Calculated properties

Task: estimate the r²SCAN result for CuAlSnSe4 in I-4.
Answer: average volume per atom 25.2 Å^3/atom

Task: estimate the r²SCAN+rVV10 result for LaSnBi(112) in P4/nmm, tetragonal.
Answer: surface energy σ 0.68 J/m²

Q: What does r²SCAN+rVV10 give for BaIn₂P₂ in P6₃/mmc, hexagonal?
A: The magnetization M is 0.00 μB/atom.

Q: What does GGA-PBEsol give for Zr₂NiAl₃ in R3̄m, rhombohedral?
A: The shear modulus is 81 GPa and the Young's modulus (Y) is 202 GPa.

Task: estimate the revTPSS result for Mn2ZnGa in P4/mmm.
Answer: formation energy -0.14 eV atom⁻¹

Task: estimate the r²SCAN result for the (021) surface of Al4CO4 in Cmc21 (remark: may be polar).
Answer: surface energy σ 1.90 J/m²

Task: estimate the r²SCAN result for the (120) surface of V3Si2O8 in Cmce (remark: may be polar).
Answer: surface energy σ 1.57 J/m²

Q: What does r²SCAN give for Nd₅Hf₃N₈ in R3̄m, rhombohedral?
A: The compression modulus is 192 GPa.

Task: estimate the r²SCAN result for YIn₃N₄ in Cm, monoclinic.
Answer: average volume per atom 16.2 Å^3/atom

Q: What does r²SCAN give for ilmenite-type zinc metatitanate in R3̄, rhombohedral?
A: The shear modulus is 63 GPa and the Young's modulus (Y) is 170 GPa.

Task: estimate the r²SCAN result for FeCo4 in I4/m.
Answer: shear modulus 71 GPa and Young's modulus (Y) 192 GPa

Q: What does AFQMC on cohesion (against r²SCAN) give for Al₄C₂SeS in R3m, rhombohedral?
A: The auxiliary-field quantum Monte Carlo correction to the cohesive energy is 0.03 eV atom⁻¹.